DFT results

| crystal | space group | theory | result |
|---|---|---|---|
| Na4AlSbO6 | C2 | DFT-r2SCAN | effective electron mass at 3° to the a direction 0.39 mₑ; effective mass of electrons along the crystallographic b axis 0.40 mₑ; electron effective mass m_e* at 3° from the (001) normal 0.50 mₑ |
| YPm2Li3S6 | C2/m, no. 12 | DFT-r2SCAN | effective mass of electrons along the crystallographic b axis 0.46 mₑ; m_e*[100] 0.46 mₑ; m_e* (⊥ ab) 0.54 mₑ |